C14 Laves phase Cd2Ca | r²SCAN | electronic DOS at the Fermi energy: 0.42 per eV per atom
rhombohedral Ag6Se2ClF (space group #146) | r²SCAN | effective mass of electrons: 0.41 m_e
cubic CuNi4Mg (space group #216) | r²SCAN | free-carrier plasma energy without interband screening: 4.51 eV | lowest volume plasmon energy Ep: 11.22 eV | plasmonic FOM (−Re ε/Im ε) at 633 nm: 0.58 | opaque-surface solar absorptance α_sol: 32 % | visible light transmittance of a 10 nm film: 28 % | mean imaginary dielectric constant ε₂ due to interband transitions at wavelengths of 800 to 2500 nm: 51
rhombohedral CuRu3Sc2 (space group #166) | r²SCAN | bare plasma frequency ωpl: 4.05 eV | rms Fermi velocity ⟨v_F²⟩^(1/2): 3.25 ×10⁵ m/s | resistivity–mean free path product (ρλ): 11.2 ×10⁻¹⁶ Ω m² | lowest Drude plasma frequency: 3.27 eV | largest principal plasma frequency: 4.39 eV | ρλ product along the best axis: 9.67 ×10⁻¹⁶ Ω m²
Zr2TaS6 (space group C2/m) | r2SCAN+rVV10 (remark: metallic, and in good metals electrons carry most of the heat) | B/G: 1.45 | vl: 4.08 km s⁻¹ | S-wave velocity VS: 2.45 km s⁻¹ | average sound speed v_avg: 2.71 km s⁻¹ | Debye temperature TD: 290 K | minimum lattice thermal conductivity: 0.64 W m-1 K-1
tetragonal Ga2ZnRh4Co (space group #123) | r²SCAN | product of resistivity and electron mean free path along the least favourable axis: 21.7 ×10⁻¹⁶ Ω m² | spin polarisation of the current: 48 %
trigonal Ag2LaBaSb2 (space group #164) | r2SCAN+rVV10 | imaginary dielectric function ε2 (interband only) at 3 eV: 11 | imaginary dielectric function ε2 (interband only) at 5 eV: 8.0
orthorhombic Ir5Ru2Cr (space group #42) | r²SCAN | Ru–Ir nearest-neighbor distance: 2.66 Å | Cr–Ir nearest-neighbor distance: 2.67 Å